| Formula | Symmetry | Case | Method | Electron mobility at 300 K (mean over directions) [cm²/(V s)] | Electron mobility at 300 K (in the strained plane, on average) [cm²/(V s)] | Electron mobility at 300 K (normal to the strained plane) [cm²/(V s)] | Hole mobility at 300 K (mean over directions) [cm²/(V s)] | Hole mobility at 300 K (in the strained plane, on average) [cm²/(V s)] | Hole mobility at 300 K (normal to the strained plane) [cm²/(V s)] |
|---|---|---|---|---|---|---|---|---|---|
| trigonal ZnMgSSe | P3m1 | -1% isotropic strain within the (0001) plane | PBEsol on HSE06 bands + SOC | 322.9 | 326.6 | 315.6 | 24.79 | 34.57 | 5.232 |